{"compound": "the reaction Ir(CH2CHCH2)(CO)2* → Ir(CH2CHCH2)(CO)* + CO* on Al/Ir-terminated IrAl(110)", "method": "RPBE//rev-vdW-DF2", "remark": "this method puts whole depositions too far uphill", "energy change of the surface reaction, each species adsorbed on its own [eV]": -0.58}
{"compound": "a-InGaZnO4 with interstitial O", "system": "at a site where it rests at charge 0 as a peroxide ion, with O bonded to In at 2.22 Å, and O bonded to Ga at 1.92 Å, Ga at 2.08 Å, In at 2.39 Å", "method": "HSE", "remark": "a learned potential made the glass; not checked against measurements, and a related check on crystals missed; the RPA puts such levels lower in energy; one site in one model; includes a lasting rearrangement of the glass", "(0/2-) transition level below the conduction band [eV]": 1.20}
{"compound": "Al2SiO5 glass", "system": "one triplet O2 molecule, at one cell's lowest site, centred 2.49 Å from the nearest atom of the undisturbed glass, closest contact O to Al 2.22 Å", "method": "r2SCAN+rVV10", "remark": "not checked against measurements; a learned potential made the glass; the search can miss sites where the gas takes an electron or reacts", "insertion energy (from the gas phase, negative when bound) [eV]": 0.00, "zero-point energy correction to the solution energy [eV]": 0.05}
{"compound": "indium gallium oxide (amorphous, 1 In per 2 Ga)", "system": "O atom (bonded to 3 Ga; 3.01 Å from the defect) at an O vacancy holding two H (charge +2; as one H on metal and a hydroxyl; the missing O was bonded to 4 Ga; nearest metals Ga at 1.8 Å, Ga at 2.0 Å, Ga at 2.2 Å, Ga at 2.2 Å and Ga at 3.3 Å)", "method": "r²SCAN", "remark": "not checked against measurements; a learned potential made the glass; without the cell's charged background, about 0.2 eV higher per unit of positive charge; with the core hole its sign may differ", "O 1s XPS binding energy shift (initial-state approximation) referenced to the mean of all O sites in the defect-free film [eV]": -0.19, "O 1s BE shift (initial state only, same atom, defective minus pristine) [eV]": -0.02}